rutile TiO2 with 1 Sn for Ti in 8 formula units ((110) film clamped to the lattice of SnO2, space group Cm, the ideal rutile cell's axes a ≤ b) was studied in LDA (remark: not checked against measurements; undoped rutile TiO2 comes out much too soft; includes local shifts around the defects), where its polar displacement parallel to a averaged over titanium sites equals 0.050 Å, its mean polar off-centring of titanium along the b axis equals 0.050 Å and its mean polar displacement Δ_Ti along c equals 0.154 Å.